PBEsol on HSE06 bands predicts that free carriers (electrons) in zinc-blende BeSe in F-43m has a multivalley density of states effective mass (300 K) of 0.80 m_e, an effective DOS at 300 K of 1.8 ×10¹⁹ per cm³, a modeled Seebeck coefficient at a carrier concentration of 1 × 10¹⁸ cm⁻³ and 300 K of -420 μV/K, a modeled (S²σ)_max at 300 K of 43 μW/(cm K²), an optical permittivity ε_opt of 5.50 and an εs of 7.2.
PBEsol on HSE06 bands gives free carriers (electrons) in normal spinel MgAl2O4 a multivalley density of states effective mass (300 K) of 0.39 m_e, an effective DOS at 300 K of 0.61 ×10¹⁹ per cm³, a modeled Seebeck coefficient at a carrier concentration of 1 × 10¹⁸ cm⁻³ and 300 K of -320 μV/K, a modeled (S²σ)_max at 300 K of 8.7 μW/(cm K²), an optical permittivity ε_opt of 2.80 and an εs of 7.7.